{"compound": "(101) surface of α-cristobalite SiO2 with 4.9 Q³ silanols/nm²", "system": "band of the umbrella of CH3 bonded to Si (3 modes per cell) at the reacting site before the step O-SiMe3* + BCl3 → O-BCl2* + SiMe3Cl (earlier: SiMe3(NMe2) binds at O-H and loses NMe2 as HNMe2), cell area 1.6 nm²", "method": "r²SCAN+rVV10", "remark": "such values missed their lab check in r2SCAN+rVV10", "intensity-weighted band center in the harmonic approximation [cm-1]": 1272, "harmonic wavenumber ν̃ of the deuterated analogue (D instead of H) [cm-1]": 1013}
{"compound": "HfZrO4", "space_group": "Pc", "system": "N on O's site next to Si on Hf's site, polar orthorhombic phase, Hf and Zr in alternate (001) planes, charge +3, at a 3-fold site of O, C1 symmetry, local vibrational mode: the 2nd highest of 2", "method": "PBEsol at r²SCAN's lattice", "remark": "its lab check passed, but had no case like this", "harmonic frequency [cm-1]": 817}
{"compound": "hydroxylated α-Al2O3(0001) (15.3 bridging OH/nm²)", "system": "band of the O-H stretch of hydrogen-bonded OH bonded to two Al (the 2nd highest in wavenumber of 4 such; one mode per cell) at the reacting site after the step O-H* + (O)2HfCl2* → (O)3HfCl* + HCl (earlier: HfCl4 binds at O-H and loses Cl as HCl, then the grafted group loses Cl as HCl to another O-H), cell area 1.4 nm²", "method": "PBEsol", "remark": "such values missed their lab check in r2SCAN+rVV10; the product may have lower forms", "harmonic vibrational frequency [cm-1]": 3582}
{"compound": "wurtzite GaN", "space_group": "P63mc, hexagonal", "system": "defect pair of a B-for-Ga substitution and a F interstitial, charge -1, C3v symmetry, local vibrational mode: the 2nd highest of 7", "method": "RPBE at r²SCAN's lattice", "harmonic frequency [cm-1]": 816}
{"compound": "bare Ir(111)", "system": "band of the symmetric Ir-N stretch of N bonded to two C and two Ir (mixed with the torsion of CH3 bonded to N; motion of the slab's own bonds; one mode per cell) at the reacting site after the step SiMe3* → SiMe2* + Me* (earlier: SiMe3(NMe2) dissociates at its bond to NMe2), 1.0 nm² cell", "method": "rev-vdW-DF2", "remark": "such values missed their lab check in r2SCAN+rVV10; the product may have lower forms", "harmonic vibrational frequency [cm-1]": 306}
{"compound": "hydroxylated m-HfO2(-111) with 2.3 terminal and 2.3 bridging OH groups per nm²", "system": "band of the Hf-O stretch of O bonded to Hf and Mo (mixed with the antisymmetric Hf-O stretch of O bonded to three Hf and Mo; the higher in wavenumber of 2 such; 2 modes per cell) at the reacting site after the step O-H* + O-MoO2Cl* → (O)2MoO2* + HCl (earlier: MoO2Cl2 binds at O-H and loses Cl as HCl), cell area 1.3 nm²", "method": "r²SCAN+rVV10", "remark": "such values missed their lab check in r2SCAN+rVV10; other bonds also changed, which the equation doesn't show; the product may have lower forms; less sure, as it couples to atoms that were held", "intensity-weighted band center in the harmonic approximation [cm-1]": 533, "harmonic wavenumber ν̃ of the deuterated analogue (D instead of H) [cm-1]": 533}
{"compound": "amorphous InGaZnO4 with a surface OH density of 6.9 nm⁻²", "system": "band of the O-H stretch of hydrogen-bonded OH bonded to Ga and In (the higher in wavenumber of 2 such; one mode per cell) at the reacting site before the step O-H* + O-SiH2(NEt2)* → (O)2SiH2* + HNEt2 (earlier: SiH2(NEt2)2 binds at O-H and loses NEt2 as HNEt2), cell area 1.2 nm²", "method": "rev-vdW-DF2", "remark": "such values missed their lab check in r2SCAN+rVV10; one small patch, and a learned potential made the glass", "harmonic vibrational frequency [cm-1]": 3257}
{"compound": "OH-terminated Si(111) (one OH per surface Si atom)", "system": "band of the bend of OH bonded to Si (5 modes per cell) at the reacting site before the step O-H* + MoO2Cl2 → O-MoO2Cl* + HCl, cell area 1.2 nm²", "method": "r²SCAN+rVV10", "remark": "an idealized termination", "intensity-weighted band center in the harmonic approximation [cm-1]": 930, "harmonic wavenumber ν̃ of the deuterated analogue (D instead of H) [cm-1]": 687}